1. rearranged, initially bare β-Si₃N₄(0001) with 1.3 N/nm² each replaced by 3 Cl, reaction N(surface) + 3/2 Cl2(g) → 3 Cl(surface) + 1/2 N2(g), periodic surface cell, 1.50 nm² in area: r2SCAN+rVV10 (remark: not checked against measurements; a rebuilt layer, which a real surface needn't reach; its edge-sharing tetrahedra may be unusually reactive) coverage-averaged reaction energy, 0 → this coverage -9.29 eV
2. amorphous In-Ga-Zn-O (In:Ga:Zn = 2:3:1), undefected host, quenched structure no. 1: HSE06 ΔSCF on r2SCAN geometries (remark: such values missed their lab check; a learned potential made the glass) shift in the average binding-energy separation (O 1s minus In 3d) with respect to crystalline In₂O₃ 0.28 eV, change in the mean core-level separation Eb(O 1s) − Eb(Ga 2p) compared with the β-Ga₂O₃ crystal -0.36 eV, shift in the average binding-energy separation (O 1s minus Zn 2p) with respect to crystalline ZnO -0.06 eV
3. amorphous hydrogenated carbon (a-C:H) containing 36 at.% hydrogen (C₉₆H₅₄ model), one Ne atom, one amorphous cell, at the diffusion path's bottleneck, nearest atom 1.65 Å from its center in the gas-free matrix, minimum penetrant–matrix distance Ne–H 1.85 Å: r2SCAN+rVV10 (remark: the glass is a bond-switching model) distance covered in the barrier-crossing hop 3.5 Å, largest net atomic displacement in the glass network on barrier crossing 0.6 Å, energy barrier for that single jump from its higher-energy side at coarser settings 0.28 eV, energy barrier for that single jump from its lower-energy side at coarser settings 0.85 eV
4. electron-impact fragmentation of SiF₂(NH₃) gas into the anion SiF₂⁻ and the cation NH₃⁺: r2SCAN-D4//ωB97X-D3(BJ) (remark: not checked against measurements) 0 K thermochemical threshold energy 10.17 eV
5. reaction Ti(N(CH3)2)2Cl2* → Ti(N(CH3)2)2Cl* + Cl* on N/Ti-terminated TiN(100): rev-vdW-DF2 Ti-Cl bond length in the transition state (breaking bond) 3.60 Å, abs(ν_imag) at the TS, rigid slab 39 1/cm, transition-state net Bader charge of the adsorbate -0.82 e, zero-point energy correction to the forward activation energy -0.05 eV
6. α-cristobalite SiO₂(101) with 4.9 single Si-OH groups per nm², reaction O-Si(nPr)Cl2* + H → O-SiCl2* + C3H8 (ligand's removal by a hydrogen atom; following O-H* + Si(nPr)Cl3 → O-Si(nPr)Cl2* + HCl; the grafted Si is bonded to one O of the surface), slab model with a 1.63 nm² lateral cell: r2SCAN+rVV10 d(H–C) at the TS (bond formed) 1.46 Å, d(Si–C) at the TS (bond cleaved) 2.08 Å, lower-bound estimate of the transition structure's imaginary frequency 1216 1/cm
7. wurtzite aluminum nitride in P6₃mc, no. 186, arsenic incorporated on the aluminum sublattice, spin-1/2 center with charge -1, near-Cs symmetry: r2SCAN on HSE06 geometries (remark: this charge is never the stable one) total aluminum spin population 0.14 electrons, total arsenic spin population 0.46 electrons, total nitrogen spin population 0.41 electrons
8. SiHCl–ScSi(010) adsorption system (scandium/silicon surface termination, Miller indices in the c < a < b setting): rev-vdW-DF2 (remark: some starts fell apart, so it may be short-lived) q_Bader(ads) -1.18 e, Δφ on adsorption at 1.16 nm² per adsorbate 1.29 eV, harmonic ν_max of the adsorbate 1350 1/cm